Calculated properties

Q: What does HSE06 give for LaCu$_{4}$P$_{3}$ (P4/nmm, No. 129) (r2SCAN structure)?
A: The ballistic conductance per area (across the (001) plane) is 0.147 ×10¹⁵ S/m², the ballistic conductance per area (across the (100) plane) is 0.190 ×10¹⁵ S/m², the ballistic conductance per area (across the (110) plane) is 0.201 ×10¹⁵ S/m², the ballistic conductance per area (across the (101) plane) is 0.199 ×10¹⁵ S/m² and the ballistic conductance per area (across the (111) plane) is 0.206 ×10¹⁵ S/m².

Q: What does r2SCAN give for a Ga atom (neighbours O at 1.82, 1.84, 1.86 and 1.97 Å; nearest metal Ga at 3.08 Å; 4.47 Å from the defect) at an O vacancy holding one H (charge 0; as H on metal; the missing O was bonded to 3 Ga; nearest metals Ga at 1.8 Å, Ga at 2.0 Å, Ga at 2.1 Å, Ga at 3.2 Å and Ga at 3.4 Å) in a-GaZnO (Ga:Zn = 5:1) (remark: a learned potential made the glass; it may ionize in a larger cell; this form is never the stable one in HSE06)?
A: The net s spin on the atom (in its PAW sphere) is 0.011 electrons, the net p spin on the atom (in its PAW sphere) is 0.004 electrons and the net d spin on the atom (in its PAW sphere) is 0.000 electrons.

Q: What does r2SCAN give for Ti2Ga3 (P4/m) (r2SCAN structure)?
A: The ballistic conductance per area (across the (001) plane) is 0.394 ×10¹⁵ S/m², the ballistic conductance per area (across the (100) plane) is 0.507 ×10¹⁵ S/m², the ballistic conductance per area (across the (110) plane) is 0.508 ×10¹⁵ S/m², the ballistic conductance per area (across the (101) plane) is 0.454 ×10¹⁵ S/m² and the ballistic conductance per area (across the (111) plane) is 0.469 ×10¹⁵ S/m².

Task: estimate the transition-state theory on optB88-vdW//r²SCAN+rVV10 (no better than guessing on published processes) result for the initial uptake of bis(ethylcyclopentadienyl)ruthenium after the inhibitor aniline (100 Pa; a layer with a one-molecule gap in each cell wherever it stays) on bare Mo(110) vs. methylated amorphous SiO$_{2}$ standing in for SiOCH, σ(Si-CH$_{3}$) = 2.8 nm⁻², σ(OH) = 1.4 nm⁻² (precursor at 10 Pa) (remark: r2SCAN+rVV10 missed its lab check on sticking probabilities; first steps on ideal surfaces, not a film's selectivity; one patch of a glass that a learned potential made; the slab may have a lower form; this approach missed its lab check on selectivity; uptake on SiOCH is rough).
Answer: log10 of the uptake rate on Mo(110) over that on SiOCH (250 °C) 14.7 and log10 of the uptake rate on Mo(110) over that on SiOCH (350 °C) 12.4